lithium yttrium lutetium arsenide (Li₆YLuAs₄) (C2/m) | HSE06 | minimum distance from As to its nearest neighbors 2.508 angstrom | longest As–X distance (X = first-shell neighbor) 2.986 angstrom
Cu₃AsTe₂Se₂ (C2) | r2SCAN | minimum distance from As to its nearest neighbors 2.496 angstrom | longest As–X distance (X = first-shell neighbor) 2.669 angstrom